Computed values

With r2SCAN, we obtain for La₂O (lanthanum oxide) (P4/mmm, no. 123) a mass density of 7.05 g cm⁻³, a decomposition energy (negative if stable) of 40 meV atom⁻¹, a cohesive energy (E_coh) of 5.57 eV/atom and an electronic density of states at the Fermi level N(EF) of 0.99 per eV per atom.